Simulation summary

According to r²SCAN, a single oxygen vacancy with an added NH unit near the amorphous HfO$_2$/amorphous In$_2$O$_3$ heterointerface (0.6 Å from interface 1 on the amorphous In$_2$O$_3$ side) (remark: one site in one model; shallow levels aren't counted; the passivant doesn't stay bonded at the defect; the defect moves or rebonds away from this site; includes a wider rearrangement of the stack; a more oxidized form may be more stable) has a lowest-formation-energy charge state with the Fermi level at the valence band edge of amorphous In$_2$O$_3$ of 6 e.